Simulation summary

pristine surface of amorphous HfO<sub>2</sub>, surface O atom (bonded to 2 Hf, and to Hf of the adsorbate; 0.5 Å below the adsorbate-free surface's top heavy atom) beside reacted HfCl4 (split into Cl3Hf (on Hf and O) and Cl (on Hf)), areal coverage of 0.84 per square nanometer
functional: HSE06 ΔSCF on r2SCAN+rVV10 geometries
remark: its lab check passed, but had no case like this; one small patch, and a learned potential made the glass; other products may be lower
O 1s binding energy (referenced to the vacuum level of the adsorbate-free surface, calibrated to one measured line): 536.01 eV
O 1s core-level shift with respect to the substrate line: 0.39 eV

α-cristobalite SiO<sub>2</sub>(101) slab with single (Q3) silanols at a coverage of 4.9 nm⁻², surface O atom (bonded to H and Si, and to Hf of the adsorbate; level with the adsorbate-free surface's top heavy atom) beside the adsorbed product of the step O-Hf(OEt)3* → O-HfH(OEt)2* + MeCH=O (earlier: Hf(OEt)4 monomer binds at O-H and loses OEt as EtOH), areal coverage of 0.61 per square nanometer
functional: HSE06 ΔSCF on r2SCAN+rVV10 geometries
remark: its lab check passed, but had no case like this; the product may have lower forms
O 1s binding energy (referenced to the vacuum level of the adsorbate-free surface, calibrated to one measured line): 539.26 eV
O 1s core-level shift with respect to the substrate line: 1.31 eV